Calculated properties

LAK on r2SCAN geometries predicts that an O atom (bonded to 1 Ga and 3 Zn at 1.82 to 2.35 Å) in amorphous InGaZnO4 (cooled at 270 K/ps) (defect-free, quenched sample 5) (remark: such values missed their lab check; a learned potential made the glass) has a ¹⁷O quadrupolar coupling constant C_Q of 3.13 MHz.

HSE06 on r2SCAN geometries predicts that an O atom (bonded to 2 In and 1 Zn; 3.34 Å from the defect) at interstitial H (charge -1; as a hydroxyl; nearest metals Zn at 2.3 Å, Zn at 2.5 Å, In at 2.8 Å, In at 2.8 Å and Zn at 2.9 Å) in amorphous phase of In-Ga-Zn-O with 3:1:2 cation stoichiometry (remark: such values missed their lab check; a learned potential made the glass; it may ionize in a larger cell; metals trap two of the electrons, and in HSE06 such forms are almost never as stable as charge +1) has a ¹⁷O quadrupolar coupling constant C_Q of -2.60 MHz.